Compound  Space group  Case  Method  Remark  Result  experimental value
NiAs-type molybdenum mononitride  P6_3/mmc  uniaxial [0001] strain of +0.5%  r2SCAN meta-GGA  -  calculated band gap 0.00 eV  unstrained MoN (hexagonal, ordered, P63mc): band gap = 0 eV (a metal, no gap)
AlInScN3  I4mm  under biaxial strain of +1.5% in the (001) plane  PET-OMat-S (machine-learned potential)  -  total energy per atom referenced to zero strain 4.238 meV per atom; mean in-plane normal stress in the tension-positive convention 3.930 GPa  -
Pd2CoMn  Pmmm  under biaxial strain of +1.2% in the (100) plane  DFT (PBE)  -  longest Mn–neighbour distance in the first coordination sphere 2.766 Å; perpendicular strain ε⊥ along the (100) normal -0.842 %  -
Mo2S3Se  P3m1  -  optB88-vdW  -  calculated minimum direct energy gap 1.317 eV  -
TiHfB2  Pmc2_1  -  PET-OMat-S (machine-learned potential)  -  E_f -0.77 eV atom⁻¹  -
AlScLa2O6  Fm-3m  -  MACE-MPA-0 (machine-learned potential)  -  E_f -3.50 eV atom⁻¹  -
NiCo2Ir  P-6m2  -  WC  doubtful: it includes the strain energy of another functional's geometry  E_f 0.08 eV atom⁻¹  -
Al3AsSb2  P3m1  under biaxial strain of +3% in the (11-20) plane  DFT (PBE)  -  total energy per atom referenced to zero strain 17.12 meV per atom; mean in-plane normal stress in the tension-positive convention 3.119 GPa  -
TaSi3C4  P3m1  -  PET-OMat-S (machine-learned potential)  -  average volume per atom 11.4 Å3/atom  -
Fe10W2Nd  Immm  -  DFT (PBE)  -  average volume per atom 13.6 Å3/atom  -
macedonite (lead titanate)  -  -  HSE06 hybrid DFT  -  calculated band gap 2.86 eV  -
beta-copper(I) chloride  -  under biaxial strain of -0.5% in the (0001) plane  DFT (PBEsol)  -  calculated band gap 0.44 eV  unstrained CuCl (F-43m): band gap = 3.4 eV (0 K)
HfZrO4 (HZO)  Pmmn  uniaxial [100] strain of +0.8%  DFT (PBEsol)  -  total energy per atom referenced to zero strain 0.477 meV per atom; uniaxial stress σ (positive in tension) 1.916 GPa  -
ZrHfBa2Te6  P-3m1  -  DFT (PBE)  -  average volume per atom 34.9 Å3/atom  -
CuNiMn2Sb2  R3m  uniaxial [0001] strain of +1.6%  DFT (PBEsol)  -  DOS near EF (about ±0.2 eV) 0.389 states/eV per atom; spin polarisation in the vicinity of the Fermi level -3.42 %; largest atomic spin magnetic moment 3.865 μB; total energy per atom referenced to zero strain 1.637 meV per atom; uniaxial stress σ (positive in tension) 2.053 GPa  -
InScN2  R-3m  -  MACE-MPA-0 (machine-learned potential)  -  lowest zone-centre optic mode frequency (negative when imaginary) 93.11 cm^-1  -
Al5CuW2  P4/mmm  under uniaxial strain of +1.6% in the [100] direction, other dimensions fixed  DFT (PBE)  -  DOS near EF (about ±0.2 eV) 0.122 states/eV per atom; total energy per atom referenced to zero strain 3.060 meV per atom; uniaxial stress σ (positive in tension) 3.954 GPa  -
HfMoCN  P3m1  -3% biaxial strain in the (0001) plane, other dimensions held  LAK  -  calculated band gap 0.00 eV  -
WPbSe4  P2/m  -  rev-vdW-DF2  -  average volume per atom 24.6 Å3/atom  -
bcc Fe  Im-3m  -  DFT (PBEsol)  -  DOS near EF (about ±0.2 eV) 0.919 states/eV per atom; mean Fermi speed 4.121 10⁵ m/s; spin polarisation in the vicinity of the Fermi level 47.15 %; largest atomic spin magnetic moment 2.199 μB  ordered moment = 2.18 μB (for Fe, spin moment, 3d plus 4s, neutron diffraction)
RuLaBa2O6  R-3  -  r2SCAN meta-GGA  not the ground state  calculated band gap 1.01 eV  -
VTa3O10  Pm  -  HSE06 hybrid DFT  -  calculated minimum direct energy gap 3.122 eV  -
In2SbBi  P4mm  P = 1.5 GPa  revPBE  doubtful  mean Fermi speed 6.653 10⁵ m/s  -
In4TeSeS2  P3m1  0% unlike-species pairs, P3m1 ordering  HSE06@PBE  -  calculated band gap 0.72 eV  -